PBEsol on HSE06 geometries gives V_B–H_i in c-BN (charge +1, spin 3/2, about C3v symmetry, nucleus: B with 4 N at 1.53 to 1.57 Å, 1.53 Å from the atom with the most spin, mean of 3 alike) (remark: a state with opposed spins is lower; not HSE06's ground state; not a gapped ground state in this method) an isotropic ¹¹B hyperfine coupling constant of -4.72 MHz, a b(¹¹B) (A∥ = a + 2b) of 0.77 MHz, a ¹¹B nuclear quadrupole coupling eQV_zz/h of 0.33 MHz and a net spin within the atom's Voronoi cell of 0.000 electrons.